First-principles data

LiNbO3-type ZnGeO3 (R3c) by DFT (PBEsol) (remark: doubtful) -> hole mass (harmonic mean over directions) 2.504 m_e
ordered Ta₃.₅Nb₀.₅N₃ (C2/m) by PET-OMat-S (machine-learned potential) -> bulk modulus 299 GPa
tetragonal diruthenium trisilicide by HSE06 hybrid DFT -> computed band gap 1.0 eV [observed: band gap = 0.44 eV (high-temperature, thermal gap)]
scheelite gadolinium orthovanadate, (001)-oriented surface, 8.5 Å slab by r2SCAN meta-GGA -> ionization potential 7.4 eV